Mg2Cd2S3Se (Cm), (010) surface, 6.2 Å film by TASK => electron affinity 2.26 eV
Cd2HgSe2Te (P3m1), (11-20) surface, 4.4 Å film by r²SCAN => electron affinity 3.65 eV
BaTiF6, (11-20)-oriented film, about 7 Å thick by LDA => electron affinity 4.70 eV
Li2MgZnN2 (R3m), (11-20) surface, 6.9 Å film by HSE06 => electron affinity 2.06 eV
ZnGaNO (Pmc21), (010) surface, 11.2 Å film by PBEsol => electron affinity 4.75 eV
GdCuO2, (11-20)-oriented film, about 7 Å thick (on the ordered crystal's own axes) by PBEsol => electron affinity 2.19 eV
ordered MoS0.5SeTe0.5 (Cm), isolated sheet, 3 layers by HISS (remark: doubtful) => electron affinity 3.48 eV
ordered CdS0.5Se0.5 (P3m1), (11-20) surface, 4.2 Å film by HSE06@PBE => electron affinity 3.55 eV
Tl2SeI4 (I4/mmm), (101) surface, 5.9 Å film by HSE06 => electron affinity 3.59 eV
RbSnCl2I (P-1), (110) surface, 9.2 Å film by PBEsol => electron affinity 3.04 eV
AuGaTe2 (Ibam), isolated sheet, 1 layer by PBEsol+D3 => electron affinity 3.94 eV
Mg2CuInS4 (I-42m), (100) surface, 14.0 Å film by r²SCAN+D4 => electron affinity 3.69 eV
ordered In0.5Al0.5Cl3 (C2), isolated sheet, 1 layer by HISS => electron affinity 3.37 eV
chalcopyrite BeGeAs2, (110) surface, 7.6 Å film by LDA => electron affinity 4.79 eV
Na3LuCl6 (R-3), (11-20) surface, 14.0 Å film by HSEsol => electron affinity 2.14 eV
α-V2O5 (Pmmn), (100) surface, 5.3 Å film by r²SCAN => electron affinity 5.84 eV [experiment: V2O5 (Pmmn): electron affinity = 6.46 eV]
ZrS2, (001) film, about 13 Å thick, with O for the outermost S by HISS+SOC => electron affinity 4.40 eV
SiS (Cmc21), isolated sheet, 1 layer by rVV10 => electron affinity 4.71 eV
ordered Sn0.8Ge0.2Te (I4), (100) surface, 14.7 Å film by LDA => electron affinity 4.06 eV
Cd2OTe (I-42d), (110) surface, 4.1 Å film by r²SCAN+rVV10 => electron affinity 3.69 eV
ordered MgSe0.5Te0.5 (P3m1), (11-20) surface, 11.0 Å film by r²SCAN => electron affinity 3.04 eV
CsSrBiBr6 (P312), (11-20) surface, 7.6 Å film by PBEsol => electron affinity 2.88 eV
Bi2Sb4S4Te5, substitutional Ge on the Bi site (next to 2 S and 4 Te) in a sheet, 1 in 4 by HISS (remark: doubtful) => electron affinity 5.25 eV
HfTeSe4 (P2/m), isolated sheet, 1 layer by vdW-DF2 => electron affinity 4.89 eV